Computed values

Crystal & Space group & Case & Method & Result \\
\hline
BaSrMgTaO6 & F-43m & - & HSE06 & density of states within about 0.4 eV of the Fermi level 0.502 states/eV per atom \\
PtPd$_2$Ni$_5$Ge$_8$ & Pm & - & r2SCAN & density of states within about 0.4 eV of the Fermi level 0.300 states/eV per atom \\
Rb2TiF5 & P4/mmm & - & TM & density of states within about 0.4 eV of the Fermi level 0.277 states/eV per atom; spin polarisation near the Fermi level 99.96 %; largest spin moment on one atom 0.884 μB \\
SrPtZn & Pnma & Pd substituting for Pt, 1 in 8 & BEEF-vdW & density of states within about 0.4 eV of the Fermi level 0.339 states/eV per atom \\
Hf$_2$ZrS$_4$Te$_2$ & P3m1 & - & optB88-vdW & density of states within about 0.4 eV of the Fermi level 0.226 states/eV per atom \\
Ti$_3$TaNb$_2$Ru$_6$ & P$\bar{3}$m1 & V$_\text{Ru}^{×}$ defect (next to 4 Nb and 4 Ti), 36-site supercell & HSE06 & density of states within about 0.4 eV of the Fermi level 0.436 states/eV per atom \\
Zr$_8$In$_2$C$_3$N$_3$ & P$\bar{3}$m1 & - & r2SCAN+SOC & density of states within about 0.4 eV of the Fermi level 0.253 states/eV per atom \\
alpha-Cu$_3$V$_2$O$_8$ & P$\bar{1}$ & - & r2SCAN & density of states within about 0.4 eV of the Fermi level 0.034 states/eV per atom; spin polarisation near the Fermi level -23.32 %; largest spin moment on one atom 0.687 μB \\
Sc2AuAl3 & R-3m & Pd substituting for Au, 1 in 8 & r2SCAN+SOC & density of states within about 0.4 eV of the Fermi level 0.652 states/eV per atom \\
Sr2HfPt4Ge3 & C222 & Au substituting for Pt (site 1 of 3), 1 in 12 & HSE06 & density of states within about 0.4 eV of the Fermi level 0.418 states/eV per atom \\
ordered V$_3$W$_{0.5}$Mo$_{0.5}$ & P4/mmm & Vac$_\text{V}^{×}$ defect (site 2 of 3), 32-site supercell & PBEsol & density of states within about 0.4 eV of the Fermi level 1.330 states/eV per atom \\
WCo$_2$Ni & P4/mmm & W$_\text{Ni}^{×}$ defect, 32-site supercell & optB88-vdW & density of states within about 0.4 eV of the Fermi level 0.829 states/eV per atom \\